Simulation summary

According to HISS, interstitial H in non-crystalline In-Ga oxide of metal ratio In:Ga = 1:5 (mean across sites, EF at CBM, reservoir ½H2) (remark: a learned potential made the glass; not checked against measurements) has a formation energy in charge state +1 of 0.16 eV and an energy of formation at charge -1, taking only the hydride form for charge -1 of 0.46 eV. At the HSE level, Rh on Ge's site in GeSi3 (P-4m2) (an ordered alloy) shows a nearest-neighbour distance dNN of Rh (neighbour: Si), charge 0 of 2.30 angstrom, a rhodium displacement from the lattice site in the 0 charge state of 0.07 angstrom, a nearest-neighbour distance dNN of Rh (neighbour: Si), charge -1 of 2.29 angstrom and a rhodium displacement from the lattice site in the -1 charge state of 0.09 angstrom. At the r2SCAN+rVV10 level, an inhibitor layer of butanethiol (bound by BuSH → C4H9S* + H*, opening a bond of the surface) on dried amorphous SiO2, with strained, exposed Si and 1.4 free OH per nm² (1.45 nm² cell) (remark: this method missed its lab check on layers' densities and losses; one more molecule would fit; one patch of a glass that a learned potential made; sensitive to the site; the slab has a lower form) shows a saturation packing density, limited by available sites or by a loss of over 1.3 eV in energy gain relative to the first molecule of 0.7 molecules per nm². At the r²SCAN level, an O atom (bonded to 2 Ga and 1 Zn at 1.87 to 2.03 Å) in amorphous oxide with a metal composition of In:Ga:Zn = 1:2:1 (undefected host, quenched structure no. 3) (remark: such values missed their lab check; a learned potential made the glass) shows a nuclear quadrupole coupling constant C_Q of ¹⁷O of 4.71 MHz and an electric-field-gradient (EFG) asymmetry η of 0.43. At the HSE level, fluorine substituting for oxygen in amorphous indium gallium zinc oxide (In:Ga:Zn = 2:1:1) (at an O site with original Zn–O bonds of 1.91 and 1.95 Å and In–O bonds of 2.13 and 2.14 Å) (remark: a learned potential made the glass; not checked against measurements; one site in one model; may include the glass's own relaxation; includes a lasting rearrangement of the glass) shows a (-/+) defect level below the bottom of the conduction band of -0.56 eV. At the r2SCAN+rVV10 level, a free-standing (10-11) film of 6 cation layers cut from hexagonal (P-3m1) La2O3 (3.9 x 3.9 x 6.1 Å reference cell for hkl, uncovered surfaces) (remark: the same calculation in HSE06 missed its lab check; the k-mesh can miss a band edge) shows a depth of the bulk valence band maximum below the average of the two surface vacuum levels of 2.35 eV. At the harmonic transition-state theory on r2SCAN+rVV10//rev-vdW-DF2 level, the reaction CH3N* → CH3* + N* on Si/Ti-terminated Ti5Si3(0001) (remark: the same calculation in rev-vdW-DF2 missed its lab check on barriers; run without spin, with rev-vdW-DF2's change with spin added; the program warned about an electronic state) shows a base-10 logarithm of the forward reaction rate constant in s⁻¹ at 200 °C of -1.3, a base-10 logarithm of the forward reaction rate constant in s⁻¹ at 300 °C of 1.4, a base-10 logarithm of the forward reaction rate constant in s⁻¹ at 400 °C of 3.3 and a base-10 logarithm of the per-site reverse rate constant in s⁻¹ at 300 °C and unit coverages of -11.6. At the r²SCAN level, an In atom (bonded to 6 O at 2.10 to 2.40 Å) in amorphous In-Ga-Zn oxide (In:Ga:Zn = 1:3:2) (defect-free, quenched sample 3) (remark: such values missed their lab check, which had only other elements; a learned potential made the glass) shows a ¹¹⁵In NMR quadrupolar coupling parameter C_Q of -177 MHz and an electric-field-gradient (EFG) asymmetry η of 0.52. According to a collision-limit estimate on CCSD(T)//PBE0-D3(BJ), the gas-phase reaction SiCl3(NHiPr) → SiCl3 + NHiPr (remark: not checked against measurements) has a log10 of the upper limit to the high-pressure-limit rate constant (s⁻¹) at 200 °C of -29.0, a log10 of the upper limit to the high-pressure-limit rate constant (s⁻¹) at 300 °C of -20.4 and a log10 of the upper limit to the high-pressure-limit rate constant (s⁻¹) at 400 °C of -14.4. According to PBEsol ΔSCF on HSE06 geometries, an O atom (bonded to 2 Si at 1.61 to 1.63 Å with an angle of 166°; 1.6 Å from the defect's centre; 0.4 Å into the amorphous SiO2 from the interface) at a Si dangling bond (backed by two Si and one O) (charge 0; spin moment 1 μB; 0.8 Å into the Si from the interface) in a stack of SiO2 on Si(001) under 1.5% biaxial compression (remark: atoms' shifts narrowly missed their lab check; one small model of the interface; the mean of any spin-split line) has a ΔBE (O 1s, same atom, with defect minus without) of 0.00 eV. According to RPBE on rescaled r2SCAN geometries, a free-standing 0.99 nm diameter [0001] nanowire of Ru (P63/mmc) (24 atoms per repeat) (remark: functionals differ widely on its moments) has a largest local magnetic moment on any atom of 0.79 Bohr magnetons, a min. on-site moment μ_min (negative if antiparallel to μ_max) of -0.79 Bohr magnetons and a summed site magnetic moments Σm_i per 24-atom cell of 0.00 Bohr magnetons. At the HSE06 on r2SCAN geometries level, an O atom (bonded to 2 Ga and 1 Zn; 3.06 Å from the defect) at an O vacancy holding one H (charge -1; as H on metal; the missing O was bonded to 1 Ga and 3 Zn; nearest metals Ga at 1.5 Å, Zn at 1.7 Å, Zn at 1.8 Å, Zn at 2.0 Å and Ga at 3.3 Å) in amorphous Ga-Zn-O with Ga:Zn = 1:1 (remark: such values missed their lab check; a learned potential made the glass; metals trap two of the electrons, and in HSE06 such forms are almost never as stable as charge +1) shows a nuclear quadrupole coupling constant C_Q of ¹⁷O of 5.36 MHz. At the harmonic transition-state theory on optB88-vdW//rev-vdW-DF2 level, the NH(a) → H(a) + N(a) dissociation step on the Al-terminated Al3Ta(110) facet (remark: the same calculation in rev-vdW-DF2 missed its lab check on barriers) shows a base-10 logarithm of the forward reaction rate constant in s⁻¹ at 200 °C of -3.0, a base-10 logarithm of the forward reaction rate constant in s⁻¹ at 300 °C of -0.1, a base-10 logarithm of the forward reaction rate constant in s⁻¹ at 400 °C of 1.9 and a base-10 logarithm of the per-site reverse rate constant in s⁻¹ at 300 °C and unit coverages of 6.6. According to ωB97M-V/SMD//B3LYP-D4 with no outer waters, the aqueous conversion of [Co(C2O4)(OH)(H2O)3]⁻ (octahedral, quartet, ligand bound by 2 carboxyl O) to [Co(C2O4)(OH)(H2O)2]⁻ (trigonal bipyramidal, quartet, ligand bound by 2 carboxyl O) (balanced by liquid water; ligand, in any protonation state: oxalate) (remark: not checked against measurements) has a Gibbs energy change under standard-state conditions at 25 °C of 5.9 kJ/mol. According to r2SCAN-D4//ωB97X-D3(BJ), e + ReO3(OH) → O + ReO2(OH)+ + 2e (dissociative ionization, gas phase) (remark: not checked against measurements) has a thermochemical threshold Eth(0 K) of 15.58 eV. At the rev-vdW-DF2 level, SiH2Br2 adsorbed on Mo/Si-terminated tetragonal MoSi2(110) (remark: a pose with a barely broken bond is lower; some starts fell apart, so it may be short-lived) shows a zero-point energy change on adsorption (ΔZPE) of -0.03 eV, a Bader net charge Q_ads of -0.60 e, a change in work function due to adsorption of one adsorbate per 1.25 nm² of 0.40 eV and a largest harmonic frequency of the adsorbed species of 2128 cm^-1. At the HSE06-D3//r2SCAN+rVV10 level, Zr(NMe2)4 adsorbed on Si(100)-(2×1), with one H on each dimer atom (adsorbed as the whole molecule, 0.85 per square nanometre) (remark: not checked against measurements) shows an E_slab+ads − E_slab − E_ads,free of -0.82 eV. According to LAK on r2SCAN geometries, an O atom (bonded to 2 In, 1 Ga and 1 Zn; 3.42 Å from the defect) at an O vacancy (charge +2; the missing O was bonded to 1 In and 2 Ga; nearest metals Ga at 2.2 Å, In at 2.3 Å, Ga at 2.4 Å, Ga at 3.4 Å and Zn at 3.5 Å) in amorphous In-Ga-Zn oxide (In:Ga:Zn = 2:3:1) (remark: such values missed their lab check; a learned potential made the glass) has a nuclear quadrupole coupling constant C_Q of ¹⁷O of -2.85 MHz. According to r²SCAN, an O atom (of a hydroxyl; neighbours Ga at 1.91 Å (which has 4 O), In at 2.22 Å (6 O), In at 2.27 Å (6 O); H at 0.994 Å; 0.99 Å from the defect) at interstitial H (charge +1; as a hydroxyl; nearest metals Ga at 2.3 Å, In at 2.6 Å, In at 2.8 Å, In at 3.0 Å and In at 3.0 Å) in amorphous In-Ga-O with In:Ga = 3:1 (remark: such values missed their lab check; a learned potential made the glass) has a nuclear quadrupole coupling constant C_Q of ¹⁷O of -4.89 MHz and an electric-field-gradient (EFG) asymmetry η of 0.37. According to r2SCAN+rVV10//rev-vdW-DF2, the reaction cyclo[C(CHCH2)CHCHCHCH]* → cyclo[C(CHCH)CHCHCHCH]* + H* on Co(0001) (remark: the same calculation in rev-vdW-DF2 missed its lab check) has a forward barrier Ea,fwd, referenced to the adsorbed reactant of 0.58 eV. At the r2SCAN+rVV10 level, Sr-substituted polar orthorhombic HfO2 with Sr on 3.12% of cation sites and 1.56% of the O sites vacant to compensate it ((001) layer biaxially strained by +2%, one Hf31SrO63 quasirandom cell, no configurational averaging) shows an effective coordination number around Sr of 6.3, an average bond length lav of Sr of 2.457 angstrom, an effective coordination number around Hf of 6.5, an average bond length lav of Hf of 2.139 angstrom, an effective coordination number around O of 3.3 and an average bond length lav of O of 2.141 angstrom. According to PBEsol ΔSCF on HSE06 geometries, the mean line of the regular Al atoms inside the In0.5Al0.5As in a stack of fully strained In0.5Al0.5As on (001) In0.5Ga0.5As (remark: one small model of the interface; the alloy is an ordered stand-in) has a binding energy Eb of aluminum 2p electrons from the top of the In0.5Ga0.5As valence band, anchored to one experimental line of 73.86 eV. At the r2SCAN+rVV10 level, an anatase TiO2 supercell of 8 formula units with 1 Ti replaced by Al and 1 H added interstitially (lowest-energy configuration found, zero stress, space group P1) (remark: not checked against measurements) shows a mean distance between titanium and its coordinating neighbours of 1.942 angstrom, an effective number of nearest neighbors around Ti of 5.8, a mean distance between aluminum and its coordinating neighbours of 1.899 angstrom, an effective number of nearest neighbors around Al of 6, a mean distance between hydrogen and its coordinating neighbours of 0.976 angstrom and an effective number of nearest neighbors around H of 1. At the HSE level, ZrO2:Cr (18.8 cat%) in the monoclinic P21/c phase with compensating V_O on 4.69% of sites (zero stress, one Zr26Cr6O61 special quasirandom structure (SQS)) (remark: not checked against measurements) shows an ε∞ (mean) of 4.53. At the r²SCAN level, nitrogen substituting for oxygen in amorphous indium gallium zinc oxide (In:Ga:Zn = 2:1:3) (O site originally coordinated by Ga (1.78 Å) and two Zn (1.88 and 1.97 Å)) (remark: a learned potential made the glass; not checked against measurements, and a related check on crystals missed; the RPA puts such levels lower in energy; one site in one model) shows a (-/+) defect level below the bottom of the conduction band of 0.14 eV. At the LAK on r2SCAN geometries level, a Ga atom (with a share of the trapped electrons; neighbours O at 1.90, 1.94 and 1.97 Å; nearest metal In at 2.75 Å; 1.58 Å from the defect) at an O vacancy (charge 0; the missing O was bonded to 3 In and 1 Ga; nearest metals Ga at 1.6 Å, In at 1.9 Å, In at 2.4 Å, In at 2.4 Å and Ga at 3.5 Å) in amorphous oxide with a metal composition of In:Ga:Zn = 2:1:2 (remark: such values missed their lab check; a learned potential made the glass) shows a ⁷¹Ga quadrupolar coupling constant C_Q of -21.1 MHz and an electric-field-gradient (EFG) asymmetry η of 0.23. At the ωB97M-V//ωB97X-D3(BJ) level, the gas-phase dissociation TaMeCl4⁻ → TaMeCl3⁻ + Cl (remark: not checked against measurements; a ground state's spin is unsure) shows a ΔE of dissociation at 0 K of 4.62 eV. According to r²SCAN, an O atom (bonded to 2 In and 1 Ga; 3.64 Å from the defect) at an O vacancy (charge +2; the missing O was bonded to 2 In and 1 Ga; nearest metals Ga at 2.1 Å, In at 2.4 Å, In at 2.8 Å, Ga at 3.5 Å and In at 3.8 Å) in amorphous InGaZnO4 (cooled at 270 K/ps) (remark: not checked against measurements; a learned potential made the glass; includes a lasting rearrangement of the glass; without the cell's charged background, about 0.2 eV higher per unit of positive charge; with the core hole its sign may differ) has an initial-state O 1s core-level binding energy shift relative to the O average in the defect-free film of -0.13 eV and an initial-state O 1s core-level shift (CLS) from the same atom's binding energy in the pristine structure of -0.02 eV. At the optB88-vdW//rev-vdW-DF2 level, the surface reaction cyclo[CH2CH2CH2CH2CH](ads) → cyclo[CH2CH2CH2CHCH](ads) + H(ads) on CoSi2(110) with mixed Co/Si termination (remark: the same calculation in rev-vdW-DF2 missed its lab check) shows a forward barrier Ea,fwd, referenced to the adsorbed reactant of 0.78 eV. At the r2SCAN on r2SCAN+rVV10 geometries level, a Cl atom (in Cl2Hf; bonded to Hf) of the adsorbed product of the step HfCl3* → HfCl2* + Cl* (earlier: HfCl4 dissociates at its bond to Cl) on bare monoclinic HfO2(-111) (coverage 0.76 per nm²) (remark: the product may have lower forms) shows a Bader atomic charge q(Cl) in the electronic ground state of -0.62 e, a q_Bader(Cl) with the core hole (hole charge included) of 0.12 e and a Bader electrons gained by the adsorbate upon core-hole creation (overestimates the charge transfer) of 0.28. At the PBE0-D3(BJ) on r2SCAN+rVV10 geometries level, the reaction Si-O + H2O → Si-OH + H-O of one molecule with one Si-O bond in CaMgSi2O6 in non-crystalline form (at one 1.61 Å bond chosen for a low-energy saddle point, where the Si under attack has 4 O neighbours and the leaving O has 1 Si and 3 Ca, its other bonds lying at 94°, 105° and 136° to this one) (remark: a learned potential made the glass; the highest of 2 saddles; the attacked bond doesn't fully break) shows a calculated supercell bandgap at the Γ point in the transition state of 6.71 eV. According to r2SCAN + T-matrix and Boltzmann transport, Pt at the Ge position in zinc-blende GeSi (ordered host, 1×10²⁰ defects per cm³ in charge state 0) (remark: this method missed its lab check; rough, as its electronic state depends on the k-points; the real, disordered material conducts heat much less well; rough, as an atom is too loosely held to be harmonic) has a mean phonon relaxation rate due to defect scattering at 0.5 THz of 45 ns⁻¹, a mean phonon relaxation rate due to defect scattering at 1 THz of 81 ns⁻¹, a mean phonon relaxation rate due to defect scattering at 1.5 THz of 40 ns⁻¹, a mean phonon relaxation rate due to defect scattering at 2 THz of 79 ns⁻¹, a mean phonon relaxation rate due to defect scattering at 3 THz of 95 ns⁻¹ and a mean phonon relaxation rate due to defect scattering at 4 THz of 81 ns⁻¹.